Compound & Space group & Theory & Total magnetic moment per atom [μB/atom] \\
\hline
Ga$_{2}$GeSb & I4/mmm & r2SCAN+rVV10 & 0.00 \\
V3Se5 & C2/c & r2SCAN+rVV10 & 0.63 \\
Zr3Co3GeSi2 & P-62m & r²SCAN & 0.00 \\
AlNb$_{2}$Ti & F$\bar{4}$3m & r²SCAN & 0.00 \\